First-principles data

[r²SCAN+rVV10] Ba2CaTe3 [No. 164]: mean net atomic charge of Ba from Bader analysis = 1.40 e, mean net atomic charge of Ca from Bader analysis = 1.50 e, mean net atomic charge of Te from Bader analysis = -1.43 e
[r²SCAN] K2NpSnO6 [No. 225]: calculated Eg (direct) = 1.96 eV, calculated band gap with SOC = 1.78 eV
[r²SCAN+U shifted to the HSE06 gap] K2Fe3(P2O7)2·2H2O [No. 14]: refractive index along the b axis at 589 nm = 1.62, refractive index n for 589 nm light polarised almost normal to the a–b plane = 1.63, n (λ = 589 nm, E at 4° to a) = 1.64
[r²SCAN+U shifted to the HSE06 gap] Tl2Co(SeO4)2·6H2O [P21/c]: long-wavelength limit of the optical refractive index n∞ = 1.70, ε∞ = 2.88, index of refraction n for 589 nm light = 1.72, long-wavelength birefringence = 0.009, birefringence Δn at 589 nm = 0.009, Abbe value = 38 [measured: refractive index = 1.659 (at 589 nm, greatest principal value), size of the birefringence = 0.0148 (monoclinic Tutton's salt, single crystal, at 589 nm)]
[r²SCAN] La2CuInS5 [No. 36]: centroid of the occupied In 5s PDOS (E_VBM = 0) = -6.90 eV, In 5p PDOS per atom integrated over occupied states = 1.5, S 3p PDOS per atom integrated over occupied states = 4.7, centroid of the occupied S 3p PDOS (E_VBM = 0) = -3.27 eV
[r²SCAN+rVV10] SrBi2O4 [No. 12]: stiffness matrix element C44 = 32.0 GPa, stiffness matrix element C55 = 17.1 GPa, stiffness matrix element C66 = 12.6 GPa, stiffness matrix element C15 = 5.2 GPa, stiffness matrix element C25 = 2.9 GPa, stiffness matrix element C35 = 10.1 GPa
[r²SCAN] LiBi3O4Cl2 [No. 38]: enthalpy of formation = -1.5 eV/atom
[r²SCAN] Y5CuPb3 [P63/mcm]: Y-4d N(EF) per eV per Y atom = 1.00, Cu-3d N(EF) per eV per Cu atom = 0.082, Pb-6s N(EF) per eV per Pb atom = 0.012, Pb-6p N(EF) per eV per Pb atom = 0.12
[r²SCAN] LaNi2Al3 [No. 63]: shortest Ni–Al distance = 2.39 Å, shortest La–Al distance = 3.20 Å
[r²SCAN+SOC] Ca3Al2N4 [No. 52]: valence-band spin splitting Δv = 0.00 meV, valence-band spin-splitting constant = 0.00 eV Å, spin-splitting energy ΔE (CB) = 0.00 meV, spin-splitting parameter α of the conduction band = 0.00 eV Å
[r²SCAN] TlAsTeO6 [No. 149]: electron effective mass for density of states calculations = 0.39 m0, effective density of states in the conduction band at 300 K = 6.2e+18 cm⁻³, energy separation to the next conduction band = 2.43 eV, hole effective mass = 0.84 m0, m*_DOS,h = 1.5 m0, effective density of states in the valence band at 300 K = 4.5e+19 cm⁻³
[r²SCAN] Sr2ScRh4Sb3 [No. 115]: σ_abs/V for a small spherical nanoparticle in water at λ = 400–700 nm = 17 μm²/μm³, σ_abs/V for a small spherical nanoparticle in water at λ = 700–1350 nm = 7.6 μm²/μm³
[r²SCAN+rVV10] CsInBr4 [No. 62]: Vzz at the Cs nucleus = -4.95 ×10²¹ V/m², asymmetry parameter η of the Cs EFG tensor = 0.49, magnitude of the Cs quadrupole coupling constant = 0.411 MHz, highest NQR transition frequency for Cs = 0.086 MHz, Vzz at the In nucleus = -0.98 ×10²¹ V/m², asymmetry parameter η of the In EFG tensor = 0.49
[r²SCAN] BaMg2Ag4Zn [No. 166] (remark: metallic, and in good metals electrons carry most of the heat): bulk-to-shear modulus ratio = 4.05, longitudinal speed of sound = 3.16 km/s, sound velocity vT (shear mode) = 1.36 km/s, Debye-averaged speed of sound = 1.54 km/s, Debye temperature = 162 K, minimum lattice thermal conductivity = 0.41 W m⁻¹ K⁻¹
[r²SCAN] Ca4Mg3Cu [No. 123]: σ_abs/V for a small spherical nanoparticle in water at λ = 400–700 nm = 36 μm²/μm³, σ_abs/V for a small spherical nanoparticle in water at λ = 700–1350 nm = 6.5 μm²/μm³
[r²SCAN] AuAlS2 [No. 194]: B0 = 88 GPa
[r²SCAN] SrMn2P2 [No. 139]: mean net atomic charge of Sr from Bader analysis = 1.49 e, mean net atomic charge of Mn from Bader analysis = 0.79 e, mean net atomic charge of P from Bader analysis = -1.53 e
[r²SCAN] scheelite-type europium vanadate: Eu 5d PDOS per atom integrated over occupied states = 1.1, centroid of the occupied Eu 5d PDOS (E_VBM = 0) = -3.11 eV, Eu 4f PDOS per atom integrated over occupied states = 6.2, centroid of the occupied Eu 4f PDOS (E_VBM = 0) = -0.97 eV, V 3d PDOS per atom integrated over occupied states = 2.9, centroid of the occupied V 3d PDOS (E_VBM = 0) = -3.37 eV
[HSE] Yb5Re2O12 [No. 12]: calculated E_gap = 0.4 eV
[r²SCAN] LaAgIn3 [C2/m]: resistivity × MFP, worst axis = 31.9 ×10⁻¹⁶ Ω m²
[r²SCAN] Cu2FeSn3S8 [No. 166]: net magnetization = 0.0 μB per atom
[r²SCAN+rVV10] BaSrOTe [P4/nmm]: effective mass of electrons in the (001) plane = 0.28 m0, electron effective mass along the c axis = 1.2 m0
[r²SCAN+rVV10] C13H9CoNO5 [C2/c]: cobalt site moment = 2.55 μ_B
[r²SCAN+rVV10] NiSBr [No. 59]: Ni 3d PDOS per atom integrated over occupied states = 8.5, band center ε_3d − EF of occupied Ni states = -2.78 eV, S 3p PDOS per atom integrated over occupied states = 4.5, band center ε_3p − EF of occupied S states = -4.09 eV, Br 4p PDOS per atom integrated over occupied states = 5.3, band center ε_4p − EF of occupied Br states = -3.37 eV